Calculated properties

1. gaseous BMeCl, name: chloro(methyl)boron: ωB97M-V//ωB97X-D3(BJ) E(cation, optimized) − E(cation, neutral geometry) -1.40 eV, E(anion//anion) − E(anion//neutral) -0.41 eV
2. reaction IrH(PF3)4(g) + 2 SiH3Cl(g) → IrSi(s) + 4 PF3(g) + SiCl2(g) + 7/2 H2(g): RPBE//rev-vdW-DF2 (remark: this method missed its lab check, putting depositions too far uphill) reaction energy (electronic) 1.67 eV, ΔG_rxn (200 °C, each gas at 1 bar) -2.45 eV, ΔG_rxn (300 °C, each gas at 1 bar) -3.21 eV, ΔG_rxn (400 °C, each gas at 1 bar) -3.97 eV